Computed values

Within r2SCAN, an In atom (with a share of the trapped electrons; neighbours O at 2.15, 2.22, 2.23 and 2.23 Å; nearest metal Ga at 2.71 Å; 5.23 Å from the defect) at an O vacancy holding one H (charge -1; as H on metal; the missing O was bonded to 2 Ga and 1 Zn; nearest metals Zn at 1.7 Å, Ga at 1.7 Å, Ga at 2.9 Å, Ga at 3.5 Å and In at 3.8 Å) in amorphous InGaZnO4 with a low mass density of 4.75 g cm⁻³ (remark: not checked against measurements; a learned potential made the glass; metals trap two of the electrons, and in HSE06 such forms are almost never as stable as charge +1; without the cell's charged background, about 0.2 eV higher per unit of positive charge; with the core hole its sign may differ) is found to have an initial-state indium 1s core-electron binding energy minus its mean value in the film without defects of -0.03 eV and an initial-state In 1s core-level binding energy shift relative to the same atom in the defect-free structure of -0.20 eV.
Within scalar-relativistic ωB97M-V, a single gas-phase pair of neutral Mn and Ag atoms (vs. Ecm, classical scattering on the repulsive part of V(r), lowest state found) (remark: not checked against measurements) is found to have a σMT(E = 100 eV) of 4.13 Å², a σMT(E = 300 eV) of 2.52 Å², a σMT(E = 1000 eV) of 1.39 Å² and a σMT(E = 3000 eV) of 0.744 Å².
Tungsten substituting for gallium (WGa) in wurtzite GaN (net charge +3 per defect, number density 1 x 10^20/cm^3, scattering by free charge carriers excluded) was studied in PBEsol (partly with r2SCAN force constants) + T-matrix and Boltzmann transport (remark: the same calculation in r2SCAN missed its lab check on dopants that give free carriers; the defect's scattering is probably a little low; from a small supercell, whose images affect the defect strongly), where its mean phonon-defect scattering rate at 1 THz (force-constant perturbation only) equals 0.069 ns⁻¹, its mean phonon-defect scattering rate at 1.5 THz (force-constant perturbation only) equals 0.37 ns⁻¹, its mean phonon-defect scattering rate at 2 THz (force-constant perturbation only) equals 1.3 ns⁻¹, its mean phonon-defect scattering rate at 3 THz (force-constant perturbation only) equals 7.7 ns⁻¹, its mean phonon-defect scattering rate at 4 THz (force-constant perturbation only) equals 45 ns⁻¹ and its mean phonon-defect scattering rate at 6 THz (force-constant perturbation only) equals 82 ns⁻¹.
CH3C(CH2)C(C)CH2 adsorbed on Ru(10-15) was studied in r2SCAN+rVV10//rev-vdW-DF2 (remark: the same calculation in rev-vdW-DF2 missed its lab check), where its E_form using CH4 gas and H2 gas as references equals 3.95 eV.
Within optB88-vdW//rev-vdW-DF2, the reaction Mo(CH2CHCH2)Cp(CO)2* + O* → Mo(CH2CHCH)Cp(CO)2* + OH* on Mo(110) (remark: the same calculation in rev-vdW-DF2 missed its lab check) is found to have a barrier height from the separately adsorbed reactants of 1.69 eV.
defect complex of an oxygen vacancy and an added nitrogen atom near the a-HfO2/a-InGa3Zn2O8 heterointerface (a-HfO2 side of interface 2, d = 0.1 Å) was studied in TASK (remark: one site in one model; shallow levels aren't counted; includes a wider rearrangement of the stack; its depth differs with its charge), where its stable defect charge at EF − EV = 0, with EV that of a-InGa3Zn2O8 equals 4 e and its equilibrium defect charge in the n-type limit, EF = EC of amorphous InGa3Zn2O8 equals -1 e.
RuCp2 adsorbed on bare monoclinic HfO2(-111) (coverage 0.76 × 10¹⁴ cm⁻², molecular state) was studied in r2SCAN+rVV10, where its E_def(surface) equals 0.13 eV, its E_def(adsorbate) equals 0.02 eV, its E_int between the deformed adsorbate and surface equals -1.09 eV and its nonlocal dispersion contribution to the adsorption energy equals -0.53 eV.
Within rev-vdW-DF2, the reaction TiI* → Ti* + I* on Si/Ti-terminated C54-TiSi2(131) (axes a < b < c) (remark: this method missed its lab check) is found to have an activation energy from the adsorbed reactant of 0.69 eV.